First-principles data

When O on N's site next to Si on Al's site in wurtzite AlN [P63mc] (charge +1, spin 1/2, about Cs symmetry, nucleus: Si with 3 N at 1.78 Å, part of the defect and with the most spin) is calculated with DD-PBE0 on HSE06 geometries (remark: this charge is never the stable one; the isotropic part lacks core polarization), the ²⁹Si Fermi contact term is -882 MHz and the ²⁹Si anisotropic hyperfine parameter b (with A∥ = a + 2b) is -60.4 MHz.
We ran DFT-r2SCAN on B diffusion along the Ir(111)/N-terminated TiN(111) coincidence interface (16:13 coincidence cell, rotation angle 13.9°, TiN strained by 0.8% and 0.8%) (remark: this method missed its lab check; an idealized interface) and found that its boron interstitial migration energy in the [1̄01] direction is 1.26 eV and its boron interstitial migration energy in the [12̄1] direction is 1.26 eV.
When the N_O–N_O center in ordered Hf₀.₅Zr₀.₅O₂ [No. 7] (polar orthorhombic phase, Hf and Zr in alternate (001) planes, charge +3, spin 1/2, on the O site with 2 Hf and 1 Zr at a mean 2.11 Å and the O site with 2 Hf and 2 Zr at a mean 2.19 Å, about C1 symmetry, nucleus: O with 2 Zr at 1.97 to 2.15 Å and 1 Hf at 2.09 Å, 3.07 Å from the atom with the most spin) is calculated with r2SCAN on HSE06 geometries (remark: in a test radical the isotropic part was over 25% off the all-electron value), the ¹⁷O hyperfine coupling (Axx + Ayy + Azz)/3 is -3.76 MHz and the ¹⁷O anisotropic hfi parameter (A∥ − a)/2 is -4.36 MHz.
We ran r2SCAN on HSE06 geometries on the Ti_Hf–Si_Hf center in monoclinic hafnium dioxide [No. 14] (charge -1, spin 1/2, about C1 symmetry, nucleus: Ti with 7 O at 2.01 to 2.33 Å and 1 Si at 2.83 Å, part of the defect and with the most spin) (remark: transition-metal guests' couplings missed their lab check; the orbital term is left out, and may be large; in a test radical the isotropic part was over 25% off the all-electron value) and found that its A_dip(⁴⁷Ti) (A∥ = A_iso + 2A_dip) is 15.5 MHz.
We ran rev-vdW-DF2 on the band of the C-C stretch of CH3 bonded to C (mixed with the rock of CH3 bonded to C; the 3rd highest in wavenumber of 3 such; 4 modes per cell) at the reacting site after the step Si-H* + Hf(NEt2)4 → Si-Hf(NEt2)3* + HNEt2 on H/Si(100)-(2×1) at 1 ML coverage (one H on each dimerized Si) (cell area 1.2 nm²) (remark: the product may have lower forms) and found that its d_avg of the bonds involved in the stretching mode is 1.527 Å.
We ran ωB97M-V//ωB97X-D3(BJ) on the gas-phase dissociation IrCp(vtms) → IrCp + SiMe3(vinyl) (vtms: vinyltrimethylsilane) (remark: not checked against measurements) and found that its energy required to break the bond at T = 0 K is 3.38 eV.
We ran HISS on the Pt_Ga defect in cubic gallium(III) phosphide (M_tot = 0 μ_B at q = -1, M_tot = 1 μ_B at q = -2) (remark: the spin is unsure; a lower electronic state was found; such values missed their lab check) and found that its PL band width W(0 K) for electron capture by the -1 state is 0.13 eV.
We ran HSE06 on r2SCAN geometries on an O atom (neighbours Ga at 1.84 Å (which has 4 O), Ga at 1.93 Å (5 O), Ga at 1.96 Å (3 O); 3.06 Å from the defect) at an O vacancy with one H 3.7 Å away (charge 0; as H on metal; the missing O was bonded to 3 Ga; the metals nearest to the vacant site are Ga at 1.8 Å, Ga at 1.9 Å, In at 2.7 Å, Ga at 2.9 Å and Ga at 3.8 Å) in a-In-Ga-O (cation ratio In:Ga = 1:2) (remark: a learned potential made the glass; this form is never the stable one in HSE06) and found that its s contribution to the local spin moment in the PAW sphere is 0.008 electrons and its p component of the local spin magnetization in the PAW sphere is 0.042 electrons.